Computed values

monoclinic C9H9ClO3 (space group No. 4), at 2 GPa
functional: DFT-LDA
directionally averaged hole effective mass (harmonic mean): 2.031 m_e

tetragonal Pb4Fe4LaCa (space group No. 123)
functional: r2SCAN meta-GGA
D(E) averaged from about 0.2 eV below to about 0.2 eV above E_F: 0.670 states/eV per atom
spin polarization near E_F: -48.07 %
max. atomic spin moment m_s: 3.134 μ_B

BaCuO2 (space group Cmmm)
functional: r2SCAN+rVV10
volume per atom: 15 Å³ per atom

monoclinic ZnAgCu3 (space group No. 15)
functional: GGA-PBEsol
softest optical mode frequency at q = 0 (negative if unstable): 58.23 cm-1

C4N5Se3 (space group P-1)
functional: r2SCAN+D3(BJ)
cell length a: 4.274 Å
lattice parameter b: 8.577 Å
unit-cell edge length c: 10.14 Å
theoretical density: 3.366 g/cm3
mean nearest-neighbour distance: 1.475 Å
minimum first-shell coordination distance d_min of C: 1.317 Å

O3-NaCoO2 (space group R-3m), +0.5% uniaxial strain along [1-100]
functional: WC
strain energy per atom: 0.196 meV/atom
uniaxial stress (tension positive): 1.332 GPa

monoclinic CoIr3Ru3 (space group No. 8), spins parallel
functional: GGA-PBEsol
net spin moment: 0.2 Bohr magnetons per atom

cubic In2Ir (space group No. 225)
functional: sX-LDA
calculated electronic band gap: 0.0 eV

monoclinic TlNiS (space group No. 12)
functional: PET-OMat-S (machine-learned potential)
formation energy from the elements: -0.3 eV atom⁻¹

monoclinic GaAlAg4Y6 (space group No. 12), +2.4% biaxial strain in the (010) plane
functional: GGA-PBEsol
D(E) averaged from about 0.4 eV below to about 0.4 eV above E_F: 0.842 states/eV per atom
strain energy per atom: 9.069 meV/atom
mean in-plane stress σ_∥ (positive = tensile): 2.498 GPa

tetragonal SnAgBaNaS4 (space group No. 82)
functional: GGA-PBEsol
incompressibility: 40 GPa

tetragonal Zr8C4O (space group No. 115), +0.5% biaxial strain in the (001) plane
functional: r2SCAN-L
D(E) averaged from about 0.4 eV below to about 0.4 eV above E_F: 0.522 states/eV per atom

tetragonal Al3Ni2Cr (space group No. 123), +2% biaxial strain in the (001) plane, other dimensions held
functional: r2SCAN meta-GGA
remark: not the ground state
net spin moment: 0.0 Bohr magnetons per atom

monoclinic ordered In0.75Ga0.25S (space group No. 8), -2% biaxial strain in the (100) plane
functional: PET-OMat-S+D3(BJ) (machine-learned potential)
volume per atom: 24 Å³ per atom

rhombohedral Mo2SSeTe2 (space group No. 160)
functional: HSE06+D3(BJ)
calculated electronic band gap: 0.9 eV

cubic PbRuLa3 (space group No. 221)
functional: AM05
D(E) averaged from about 0.2 eV below to about 0.2 eV above E_F: 0.624 states/eV per atom

trigonal OsLaSbO6 (space group No. 149)
functional: r2SCAN meta-GGA
formation energy from the elements: -2.1 eV atom⁻¹

HfS (space group P63/mmc)
functional: SevenNet-0 (machine-learned potential)
Voigt–Reuss–Hill shear modulus: 60.24 GPa
E_VRH: 158.9 GPa
elastic constant C11: 227.5 GPa
elastic constant C12: 104.9 GPa
elastic constant C13: 106.1 GPa
elastic constant C33: 225.7 GPa

Hf4PdPtNi2Si4 (space group Pm)
functional: AM05
calculated direct band gap: 0.712 eV

ZnSnCl6 (space group R-3), -1.5% biaxial strain in the (0001) plane
functional: WC
calculated electronic band gap: 1.8 eV

In5AsSb4 (space group I-4)
functional: HSE06 hybrid DFT
calculated direct band gap: 0.263 eV

rh-In2O3, +4.5% shear strain between [1-100] and [11-20]
functional: HSE06 hybrid DFT
average electron effective mass: 0.20 m_e
experimental value: unstrained In2O3 (cubic, Ia-3): electron mass = 0.3 m_e

hexagonal NbZrP2 (space group No. 187), at 5 GPa
functional: r2SCAN meta-GGA
volume per atom: 17 Å³ per atom

monoclinic In3YLa2S6 (space group No. 12)
functional: r2SCAN meta-GGA
average electron effective mass: 0.84 m_e